First-principles data

Calculations on Ca2CoAsO6 in C2/m with r2SCAN yield a largest spin moment on one atom of 2.980 μB.

Calculations on ReMoW2Se8 in P3m1 (8 GPa) with PBE yield a net moment of 0.00 μB/atom.

In experiments on NbNaO3 (Pbcm), the formation enthalpy is -1315.9 kJ/mol, or -2.7277 eV/atom (298 K). Calculations on NbNaO3 in Pm with PBE (remark: doubtful: it includes the strain energy of another functional's geometry) yield an energy of formation of -2.47 eV/atom.

Calculations on TaNbO4 in Cmmm (at 4 GPa) with optB88-vdW yield a density of states within about 0.2 eV of the Fermi level of 0.474 states/eV per atom.

With PBE, we obtain for Mn5SrBa2 in Ama2 a volume of 26.2 Å³/atom.

With SevenNet-0 (machine-learned potential), we obtain for W3N8 in Cmmm ((100) plane strained biaxially by -0.5%) (remark: doubtful: it relaxed to a cell whose proportions differ from the given one's by over 8%) a volume of 12.9 Å³/atom.

Calculations on a freestanding sheet of ZrNCl (uniaxial strain ε_yy = +1.5%, y in-plane and ⊥ shortest lattice vector) with r2SCAN yield a mean distance to the nearest neighbour of 2.342 Å, a height between the outermost atoms of 6.205 Å, a shortest distance from Zr to its first shell of neighbours of 2.139 Å, a longest distance from Zr to its first shell of neighbours of 2.160 Å and a transverse strain in the plane of -0.604 %.

With PET-OMAD-S+D3(BJ) (machine-learned potential), we obtain for BiSbSe3 in R3m (remark: without LO-TO splitting) a top optical phonon of 200 cm-1.